We ran r2SCAN on Ti2NbV2Fe (C2/m) (biaxially strained by -4.5% in the (100) plane) and found that its volume per atom is 14.3 A^3/atom. We ran r2SCAN on MoCu2Al (P4/mmm) and found that its in-plane ρ0 × λ (⊥ c) is 12.86 10⁻¹⁶ Ω m² and its ρλ along the c-axis is 13.69 10⁻¹⁶ Ω m². We ran DD-r2SCANH on Na2TaBiO6 (R3) and found that its calculated smallest direct gap is 3.623 eV. We ran rVV10 on TiPt2Se6 (P-3m1) (at 8 GPa) and found that its volume per atom is 19.9 A^3/atom.